With PBE, we obtain for a 2D sheet of Sn5Ge5H4 an ionization energy of 4.49 eV.
With rev-vdW-DF2, we obtain for a 2D sheet of GeBiSbTe4 in R3m, no. 160 (number of layers: 1) (remark: doubtful) an ionization energy of 5.38 eV.
Calculations on a SnSi2Ge3(010) slab in Imm2, no. 44 (slab thickness 18.2 Å, H-passivated) with PBEsol yield an ionization energy of 4.14 eV.
Calculations on a 2D sheet of Sb2Se2Te in R3m, no. 160 (number of layers: 1) with rev-vdW-DF2 (remark: doubtful) yield an ionization energy of 5.70 eV.
Calculations on a NaCl-type BaS(110) slab (d_slab = 15.7 Å) with PBEsol yield an ionization energy of 3.83 eV. As measured, BaS (cubic, Fm-3m) has an ionisation energy of 4.9 eV (298 K, photoelectric threshold).
With HSE06@PBE, we obtain for a pyrite-type CdS2(001) slab (d_slab = 6.3 Å) an ionization energy of 5.68 eV.
With r2SCAN+D4, we obtain for a wurtzite HgS(10-10) slab in P63mc, no. 186 (d_slab = 10.8 Å) an ionization energy of 5.75 eV. Experimentally, HgS (phase not stated) has an ionisation energy of 5.9 eV (photoelectric threshold).
Calculations on a zinc-blende InSb(110) slab (d_slab = 14.1 Å) with r2SCAN yield an ionization energy of 4.74 eV. When the (110) surface of InSb (F-43m) is measured, the ionisation energy is 4.77 eV (single crystal, (110) face, photoelectric threshold).
With HSE06, we obtain for a 2D sheet of MgGe3O4 (remark: doubtful) an ionization energy of 5.97 eV.
With HSE06, we obtain for a sheet of MgI2 an ionization energy of 7.16 eV.
With HSE06@PBE, we obtain for a SiO2(100) slab in I41/amd, no. 141 (d_slab = 7.0 Å) an ionization energy of 8.51 eV. Experimentally, SiO2 (amorphous) has an ionisation energy of 9.4 eV.
With PBEsol, we obtain for the (11-20) surface of cadmium zinc telluride CdZnTe2 in P3m1, no. 156 (d_slab = 4.4 Å) an ionization energy of 5.61 eV.